Simulation summary

## cubic Nb2MoRu [Fm-3m]
MVS results
density of states within about 0.2 eV of the Fermi energy: 0.475 states/eV per atom
average vF: 3.950 10⁵ m/s

## orthorhombic PdPt5Ge3 [Amm2]
HSE06 results
atomic volume: 15.3 Å³/atom